Computed values

When gaseous MoMeCl2 (name: dichloro(methyl)molybdenum) is calculated with G0W0@ωB97X-D3(BJ)//ωB97X-D3(BJ) (remark: not checked against measurements), the ionisation energy of occupied level 1, counted from the highest, degenerate levels grouped is 8.7 eV, the ionisation energy of occupied level 2, counted from the highest, degenerate levels grouped is 9.2 eV, the ionisation energy of occupied level 3, counted from the highest, degenerate levels grouped is 9.2 eV, the ionisation energy of occupied level 4, counted from the highest, degenerate levels grouped is 11.0 eV, the ionisation energy of occupied level 5, counted from the highest, degenerate levels grouped is 11.2 eV and the ionisation energy of occupied level 6, counted from the highest, degenerate levels grouped is 11.9 eV.
When the reaction CH3N(CH3)CHCH2* → N(CH3)2* + CH2CH* on Al-terminated NiAl(100) is calculated with rev-vdW-DF2 (remark: not checked against measurements), the ΔE_r (each adsorbed species calculated separately) is -0.41 eV.
When the surface step HCl* + O* → OH* + Cl* over Si/Ti-terminated Ti5Si3(0001) is calculated with rev-vdW-DF2 (remark: the program warned about an electronic state), the chlorine-hydrogen distance in the activated complex (bond being broken) is 1.32 Å, the hydrogen-oxygen distance in the activated complex (bond being formed) is 1.89 Å, the rigid-slab imaginary frequency at the first-order saddle point, given as a positive number is 60 cm⁻¹ and the ZPE correction to the forward barrier is -0.01 eV.
When a substitutional Re impurity at the W site next to a substitutional P impurity at the Se site in 2H-tungsten(IV) selenide (2H polytype, at the measured lattice, charge 0, Cs symmetry) is calculated with r2SCAN meta-GGA, the d(P–Re) at the defect is 2.423 Å and the total spin moment m_spin is 0 Bohr magnetons.
We ran HSE06 on r2SCAN geometries on an In atom (bonded to 5 O and 1 H; to 5 O without the defect; 2.24 Å from the defect) at an O vacancy with one H 4.1 Å away (charge -1; as H on metal; the missing O was bonded to 2 Ga and 1 Zn; the metals nearest to the vacant site are In at 2.0 Å, In at 2.1 Å, In at 2.4 Å, Ga at 2.8 Å and Ga at 3.5 Å) in amorphous InGaZnO4 (a-InGaZnO4) (remark: such values missed their lab check, which had only other elements; a learned potential made the glass; it may ionize in a larger cell; metals trap two of the electrons, and in HSE06 such forms are almost never as stable as charge +1) and found that its ¹¹⁵In NMR quadrupolar coupling parameter C_Q is -178 MHz.
When the reaction Al(N(CH3)2)3Cl* → Al(N(CH3)2)3* + Cl* on Al/Ru-terminated RuAl(110) is calculated with rev-vdW-DF2 (remark: this method puts whole depositions too far uphill), the ΔE_r (each adsorbed species calculated separately) is -0.33 eV.
We ran HSE06 on r2SCAN geometries on an O atom (bonded to 2 In and 1 Ga; 3.44 Å from the defect) at interstitial H (charge +1; as a hydroxyl; nearest metals Zn at 2.4 Å, In at 2.6 Å, In at 2.7 Å, In at 2.8 Å and In at 3.4 Å) in amorphous In-Ga-Zn oxide (In:Ga:Zn = 3:1:1) (remark: such values missed their lab check; a learned potential made the glass) and found that its ¹⁷O quadrupole coupling constant (C_Q) is 4.80 MHz.
When the activated complex through which BHBr2 and SiH4 exchange ligands in the gas phase to form BH2Br and SiH3Br (singlet path) is calculated with ωB97X-D3(BJ), the r_Si–Br (forming bond) is 2.50 Å and the Mayer bond index for the forming Si-Br bond is 0.61.
We ran r2SCAN with HSE06 band edges on a Mg interstitial in Al3 In1 P4 (P-43m) (an ordered alloy) (remark: a lower state may be missing; the host's gap may be too narrow; the guest may have taken a host atom's site) and found that its (0/2+) defect level above the top of the valence band is 2.15 eV and its (0/2+) defect level below the bottom of the conduction band is 0.26 eV.
When the etch step *Ga + *AsH + HCl(g) + H2O(g) → *Ga-Cl + *AsH-H + H2O(g) (HCl splitting its H-Cl bond over Ga and AsH, with H2O as the proton's relay) on GaAs(110) terminated by one OH per top Ga and one H per top As (1.35 nm² cell) is calculated with ωB97M-V//r2SCAN+rVV10 (remark: not checked against measurements; the surface is metastable, as it has a lower form), the total adsorption energy of both molecules before reaction, negative if bound is -0.98 eV and the overall reaction energy, separated reactants to separated products is -0.14 eV.
When Y-doped wurtzite AlN with Y on 33.3% of cation sites ((0001) film at 0% biaxial strain, one quasi-random Al32Y16N48 cell, uniform polarization reversal through the layered hexagonal structure) is calculated with r2SCAN meta-GGA, the ½ΔP on switching, c-axis component is 105.8 μC/cm².
We ran r2SCAN+rVV10 on one N2 molecule in non-crystalline TiO2 (at one cell's bottleneck, centred 1.57 Å from the nearest atom of the undisturbed glass, closest contact N to O 2.17 Å, at the transition state) (remark: a learned potential made the glass; bonds of the glass change; the gas only turns or shifts at the saddle; the barrier is only a lower bound for its path; a lower path may be missing) and found that its highest harmonic frequency from the guest-only partial Hessian is 2310 cm⁻¹, its ω_harm of the guest (2nd highest mode, fixed host) is 430 cm⁻¹, its harmonic vibrational frequency of the guest's 3rd highest mode with the glass atoms frozen is 350 cm⁻¹, its 4th highest harmonic normal-mode frequency of the gas species with the glass network fixed is 300 cm⁻¹ and its 5th highest harmonic normal-mode frequency of the gas species with the glass network fixed is 230 cm⁻¹.
We ran HSE06 ΔSCF on r2SCAN geometries on the O self-interstitial next to a substitutional Ti impurity at the Zr site in monoclinic zirconium(IV) oxide (P21/c) (charge +2, atom: Ti with 8 O at 1.92 to 2.24 Å, part of the defect) (remark: such values missed their lab check, which had only other elements) and found that its Ti 2p XPS chemical shift vs. Ti on the Zr site (q = 0) is 0.65 eV.
When an O atom (bonded to 3 In; 4.00 Å from the defect) at an O vacancy holding two H (charge +2; as one H on metal and a hydroxyl; the missing O was bonded to 3 In; nearest metals In at 2.0 Å, In at 2.3 Å, In at 2.7 Å, Zn at 2.8 Å and In at 3.5 Å) in amorphous In-Zn-O with In:Zn = 5:1 is calculated with HSE06 on r2SCAN geometries (remark: such values missed their lab check; a learned potential made the glass), the ¹⁷O quadrupole coupling constant (C_Q) is 5.66 MHz.
When diamond(100)-(2×1), with one H on each dimer atom, after adsorbing 2.0 O per nm² (1.01 nm² cell) is calculated with r2SCAN+rVV10 (remark: a rebuilt layer, which a real surface needn't reach; this method missed its lab check on level shifts), the valence-band maximum (VBM) of the upper half-slab on the absolute vacuum scale is -4.71 eV and the CBM of the slab's upper half vs. vacuum is -0.49 eV.
We ran PBE0-D3(BJ)//ωB97X-D3(BJ) on gaseous Re(SiH3)Cl4 (remark: the singlet is spin-contaminated, so the true gap may be twice this; strong spin-orbit coupling is left out) and found that its energy of the singlet state with respect to the triplet state is 30.7 kJ mol⁻¹.